First-principles data

compound  functional  remark  ΔG_rxn (100 °C, 1 bar) [kJ mol⁻¹]  ΔG_rxn (200 °C, 1 bar) [kJ mol⁻¹]  ΔG_rxn (300 °C, 1 bar) [kJ mol⁻¹]  ΔG_rxn (400 °C, 1 bar) [kJ mol⁻¹]
the gas-phase ligand exchange Al(CH3CH(CH3)O)(CH3)2 + Zn(C2H5)2 → Al(CH3CH(CH3)O)(C2H5)(CH3) + Zn(C2H5)(CH3)  ωB97M-V//ωB97X-D3(BJ)  not checked against measurements  0.3  1.1  1.8  2.6